Calculated properties

Ca₂Pb₂Te₃S (No. 139); RPA@r²SCAN (remark: doubtful: the cell and its end members may not have kept one structure); CaPbTe₂–CaPbS₂ mixing energy (P4/mmm endmembers as reference): 61.36 meV/atom
Pt₂Ni₁₂Ge₇ (No. 174); mBEEF; average DOS within approximately ±0.4 eV of the Fermi level: 0.441 states/eV per atom
TiRhPtZn (No. 119); vdW-DF2; average DOS within approximately ±0.4 eV of the Fermi level: 0.394 states/eV per atom
Ga₃Al₅P₈ (No. 38), neutral phosphorus monovacancy (site 6 of 6), 32 atoms per supercell; DFT-PBEsol (remark: doubtful); calculated largest energy gap near the Fermi level: 0.779 eV
Pt₂Pd₃ (No. 139), gold on the palladium site (next to 8 Pd and 4 Pt), sublattice concentration 1/15; hybrid DFT (HSE06); energy of substitution: -0.06 eV
NbWMo₂Se₈ (No. 8); SOGGA; average DOS within approximately ±0.4 eV of the Fermi level: 0.339 states/eV per atom
Zr₄IrGa(100) surface (No. 97), 9.9 Å thick film; hybrid DFT (HSE06); calculated band-gap energy: 0.00 eV
Ni₄Al(001) surface (No. 74), 5.9 Å thick film; DFT (r2SCAN); average DOS within approximately ±0.2 eV of the Fermi level: 0.771 states/eV per atom; electron spin polarization in an energy window around E_F: -46.00 %; largest atomic spin magnetic moment: 0.553 μB
CuAgZnBr₄ (No. 16); BLYP+U; mean atomic volume: 31.8 A^3/atom
IrAsTe(001) surface (No. 198), 15.4 Å thick film; HISS (remark: doubtful: it includes the strain energy of another functional's geometry); specific surface energy: 1.31 J/m²
RbHgF₂Br (No. 11); DFT (r2SCAN); mean atomic volume: 25.8 A^3/atom
Ba4O3 (R-3m), K substituting for Ba (3-fold site), 1 in 16; hybrid DFT (HSE06); average DOS within approximately ±0.4 eV of the Fermi level: 0.287 states/eV per atom
Na₂ThF₆ (No. 150); hybrid DFT (HSE06); cell length a: 6.015 Å; length of lattice vector c: 3.841 Å; theoretical density: 5.407 g/cm³; ⟨d_NN⟩: 2.294 Å; shortest interatomic distance: 2.257 Å [experimental value: a = 5.977, c = 3.827 Å (β2, hexagonal)]
Ru₃RhAl₄ (No. 69); BEEF-vdW; calculated band-gap energy: 0.00 eV
Cd₂OSe(100) surface (No. 36), 7.5 Å thick film; DFT (r2SCAN); specific surface energy: 0.38 J/m²
SnGeBi₄Te₈, nanosheet; hybrid DFT (HSE06); calculated largest energy gap near the Fermi level: 1.004 eV; calculated energy separation between the highest filled and lowest empty states: 1.004 eV
Hf₃Ta₃Ir₁₀ (No. 10); SevenNet-0 (machine-learned potential); B_0: 270 GPa
Ti₃C₂O (No. 12), neutral titanium monovacancy (site 2 of 2), 36 atoms per supercell; DFT (r2SCAN); average DOS within approximately ±0.4 eV of the Fermi level: 0.286 states/eV per atom
Ti₂NbZn₃(110) surface (No. 123), 7.9 Å thick film; MS0; E_vac − E_F: 3.98 eV
Ba₂ZnAsSb (No. 11); N12 (remark: doubtful); CBM effective mass: 0.27 m_0
Ag₂HgSiSe₃Te (No. 8), antimony on the selenium site (site 2 of 2), sublattice concentration 1/12; r²SCAN+D4; energy of substitution: 1.32 eV
BaCaZnIn (F-43m), neutral Zn vacancy, 32-atom cell, from the pure elements; DFT (r2SCAN); defect formation energy: 0.41 eV
HfZr₂TiS₈ (No. 156), vanadium on the titanium site, sublattice concentration 1/4; rVV10; net magnetic moment of the simulation cell (spin only): 1 μB; largest atomic spin magnetic moment: 0.987 μB
Rh₄InSe₈(001) surface (No. 216), 10.5 Å thick film; DFT (LDA) (remark: doubtful: it includes the strain energy of another functional's geometry); specific surface energy: 0.55 J/m²
V₃GaN (No. 63), neutral vanadium monovacancy (site 2 of 2), 30-atom supercell, elemental reference states; DFT-PBEsol; defect formation energy: 2.18 eV
Hf6PdSb (Pm-3); DFT (r2SCAN); Poisson's ratio (Hill): 0.297; v_L (polycrystal): 3.929 km s⁻¹; polycrystalline shear wave velocity: 2.111 km s⁻¹; Debye temperature Θ_D from the average sound velocity: 256.1 K
Ga5AlAs3Sb3 (Cm), neutral Ga vacancy (site 4 of 5), 36-atom cell, from the pure elements; hybrid DFT (HSE06) (remark: doubtful: it includes the strain energy of another functional's geometry); defect formation energy: 3.62 eV
Y₃Fe₇Co₂ (No. 12), iridium on the cobalt site, sublattice concentration 1/6; DFT-PBEsol; cell length a: 8.582 Å; b: 4.956 Å; length of lattice vector c: 8.616 Å; ⟨d⟩ from the doped site to its 6 NNs: 2.499 Å; change in cell volume per atom: 0.785 %
Ta₂NbCN₂ (No. 156); vdW-DF3-opt1; average DOS within approximately ±0.2 eV of the Fermi level: 0.416 states/eV per atom
Ga₂AlAs₂Sb (No. 156), tellurium on the arsenic site (site 1 of 4), sublattice concentration 1/12; DFT (r2SCAN); calculated energy separation between the highest filled and lowest empty states: 0.000 eV
rhombohedral neodymium oxyfluoride; DFT-PBEsol; largest atomic spin magnetic moment: 2.885 μB
AuCu₆In (No. 187), neutral copper monovacancy (site 2 of 2), 24-atom supercell, elemental reference states; DFT-PBEsol; defect formation energy: 0.80 eV